Calculations on a 2D sheet of GaInSTe (R3m) (2 layers) with optB88-vdW (remark: doubtful) yield an ionization energy of 6.23 eV.
Calculations on the (100) surface plane of Al2Ga3InAs6 (C2) (18.2 Å film) with PBEsol yield an ionization energy of 5.07 eV.
With HSE06, we obtain for the (010) surface plane of GaInSe3 (Cc) (17.9 Å film) an ionization energy of 6.42 eV.
Calculations on the (010) surface of In2Al3PAs4 (Cm) (6.1 Å film) with HSE06 yield an ionization energy of 5.66 eV.
With PBEsol, we obtain for the (100) surface plane of GaMgNO (Pca21) (14.0 Å film) an ionization energy of 5.08 eV.
With HSE06, we obtain for a (100)-oriented film of TiEuO3Cl (about 9 Å thick, with S for the outermost O) an ionization energy of 7.49 eV.
Calculations on a sheet of WSSe (Pnma) (2 layers) with LDA yield an ionization energy of 5.35 eV.
Calculations on a 2D sheet of bulk Janus 2H-MoSSe (3 layers) with rev-vdW-DF2 (remark: doubtful) yield an ionization energy of 6.09 eV.
With PBEsol, we obtain for the (11-20) surface plane of NaK4At5 (R-3m) (5.0 Å film) an ionization energy of 5.36 eV.
With HSE06, we obtain for the (10-10) surface of AgF (P63/mmc) (7.9 Å film) an ionization energy of 6.18 eV.
Calculations on the (11-20) surface plane of iridium trifluoride (IrF3) (R-3c) (7.4 Å film) with HSE06 yield an ionization energy of 7.85 eV.
With N12-SX, we obtain for the (100) surface of Ag2TeI4 (I4/m) (16.0 Å film) an ionization energy of 6.53 eV.
With HSE06, we obtain for a (001) film of Pb3S2Br2 (about 8 Å thick (on the ordered crystal's own axes)) an ionization energy of 5.88 eV.
With LDA, we obtain for the (001) surface plane of IrPTe (P213) (6.0 Å film) an ionization energy of 5.14 eV.
Calculations on a 2D sheet of NbSe2Br2 (C2/m) (1 layer) with HISS+SOC yield an ionization energy of 6.24 eV.
Calculations on the (11-20) surface plane of potassium chromite (KCrO2) (P63/mmc) (7.6 Å film) with HSE06 (remark: not the ground state) yield an ionization energy of 2.75 eV.
Calculations on the (110) surface of Ga2GeSe (I-42d) (8.1 Å film) with PBEsol yield an ionization energy of 4.80 eV.
With WC, we obtain for the (010) surface plane of calcium peroxide (CaO2) (C2/c) (5.3 Å film) an ionization energy of 2.77 eV.
With r2SCAN, we obtain for a 2D sheet of germanium phosphide (GeP) (R-3m) (4 layers) an ionization energy of 5.00 eV.
With r²SCAN+D3(BJ), we obtain for a 2D sheet of cadmium bromide (CdBr2) (R-3m) (4 layers) an ionization energy of 7.57 eV.
With r2SCAN, we obtain for a (001) film of MnBiSe2Br (about 13 Å thick, with Sb for the outermost Bi) an ionization energy of 4.75 eV.
With r²SCAN+rVV10+SOC, we obtain for a 2D sheet of Mo3S2SeTe3 (Cm) (2 layers) (remark: doubtful) an ionization energy of 5.52 eV.
With MS0, we obtain for the (001) surface of CsAuSe2S (C2/c) (3.5 Å film) an ionization energy of 4.98 eV.
With r2SCAN, we obtain for the (10-10) surface plane of α-uranium trioxide (P-3m1) (16.3 Å film) an ionization energy of 7.65 eV.